With r2SCAN+U+rVV10, we obtain for monoclinic Ba<sub>2</sub>VBr<sub>6</sub> [#14] a formation energy of -2.10 eV atom⁻¹.

Calculations on orthorhombic ScCu<sub>5</sub>In<sub>7</sub> [#44] with r2SCAN yield a formation energy of -0.09 eV atom⁻¹.

With r2SCAN, we obtain for cubic Rh<sub>3</sub>VS<sub>4</sub> [#215] a formation energy of -0.62 eV atom⁻¹.

With r2SCAN, we obtain for rhombohedral Ca<sub>3</sub>Pd<sub>8</sub>In [#160] a formation energy of -0.64 eV atom⁻¹.

Calculations on Ca3Be2(HPO4)2(PO4)2·4H2O [P21/c] with r2SCAN yield a formation energy of -2.22 eV atom⁻¹.

With r2SCAN+U+rVV10, we obtain for monoclinic Tl<sub>2</sub>Co<sub>3</sub>F<sub>8</sub> [#12] a formation energy of -2.17 eV atom⁻¹.

With r2SCAN, we obtain for tetragonal La<sub>3</sub>AgAu<sub>2</sub> [#123] a formation energy of -0.65 eV atom⁻¹.

With r2SCAN, we obtain for orthorhombic TiPd<sub>6</sub>Au<sub>5</sub> [#65] a formation energy of -0.31 eV atom⁻¹.

Calculations on UNi2Tl2S4 [C2/m] with r2SCAN yield a formation energy of -0.89 eV atom⁻¹.

With r2SCAN, we obtain for trigonal SrCaCu<sub>2</sub>Ge<sub>2</sub> [#164] a formation energy of -0.47 eV atom⁻¹.

With r2SCAN+rVV10, we obtain for monoclinic SrGeSe<sub>3</sub> [#14] a formation energy of -1.07 eV atom⁻¹.

With r2SCAN, we obtain for BiNiTe [P213] a formation energy of -0.14 eV atom⁻¹.

Calculations on tetragonal LaY<sub>2</sub>Sc<sub>2</sub> [#127] with r2SCAN yield a formation energy of 0.11 eV atom⁻¹.

With r2SCAN, we obtain for monoclinic ScCoZn<sub>11</sub> [#12] a formation energy of -0.15 eV atom⁻¹.

With r2SCAN, we obtain for orthorhombic Sr<sub>2</sub>Au<sub>3</sub>Al [#69] a formation energy of -0.71 eV atom⁻¹.

Calculations on orthorhombic Cr<sub>2</sub>Rh<sub>5</sub>Ir [#38] with r2SCAN yield a formation energy of -0.14 eV atom⁻¹.